Calculated properties

Task: estimate the r²SCAN ΔSCF result for N at the P position adjacent to O at the P position in indium monophosphide (charge -1, atom: In with 1 N at 2.34 Å, 2 P at 2.73 Å and 1 O at 2.91 Å, 2.3 Å from the defect) (remark: such values missed their lab check, which had only other elements; one k-point can split like atoms by about 0.3 eV).
Answer: ΔBE(In 3d) vs. defect-free bulk -0.92 eV, initial-state In 3d binding-energy shift with respect to the pristine crystal -0.76 eV and screening contribution to the In 3d binding-energy shift with respect to the pristine crystal -0.16 eV

Task: estimate the r²SCAN ΔSCF result for an In atom (with a share of the trapped electrons; neighbours O at 2.09, 2.17 and 2.23 Å; nearest metal Zn at 2.62 Å; 2.74 Å from the defect) at interstitial H (charge -1; as a hydroxyl; nearest metals Zn at 2.3 Å, Zn at 2.5 Å, Zn at 2.7 Å, In at 2.7 Å and In at 2.7 Å) in amorphous oxide of In and Zn in the atomic ratio 1:3 (remark: not checked against measurements; a learned potential made the glass; it may ionize in a larger cell; metals trap two of the electrons, and in HSE06 such forms are almost never as stable as charge +1; without the cell's charged background, about 0.2 eV higher per unit of positive charge).
Answer: core-electron binding energy shift ΔCEBE of In 3d from the In mean in the defect-free film -0.54 eV